DFT results

Task: estimate the HSE result for CsLaFe12O20 [F23].
Answer: theoretical minimum direct band gap 3.95 eV, ρ 4.05 g/cc and decomposition energy (negative if stable) 101 meV per atom

Task: estimate the r²SCAN result for AgNiF4 [I41md].
Answer: atomic volume 12.6 Å3/atom